DFT results

## amorphous ternary oxide containing indium and gallium in a mole ratio of 1 to 2, O atom (bonded to 2 In and 1 Ga; 2.94 Å from the defect) at interstitial H (charge -1; as H on metal; nearest metals Ga at 1.7 Å, In at 2.1 Å, Ga at 2.5 Å, Ga at 3.1 Å and Ga at 3.4 Å)
r²SCAN results
remark: not checked against measurements; a learned potential made the glass; usually not the lowest form at this charge; without the cell's charged background, about 0.2 eV higher per unit of positive charge; with the core hole its sign may differ
initial-state O 1s binding-energy shift (relative to its element's mean in the defect-free film): 0.28 eV
initial-state O 1s binding-energy shift (relative to the same atom without the defect): 0.02 eV

## amorphous ternary oxide containing indium and gallium in a mole ratio of 1 to 1, O atom (bonded to 2 In and 1 Ga; 3.94 Å from the defect) at interstitial H (charge +1; as a hydroxyl; nearest metals Ga at 2.5 Å, In at 2.7 Å, In at 2.7 Å, Ga at 2.8 Å and In at 3.1 Å)
r²SCAN results
remark: not checked against measurements; a learned potential made the glass; without the cell's charged background, about 0.2 eV higher per unit of positive charge; with the core hole its sign may differ
initial-state O 1s binding-energy shift (relative to its element's mean in the defect-free film): -0.51 eV
initial-state O 1s binding-energy shift (relative to the same atom without the defect): 0.23 eV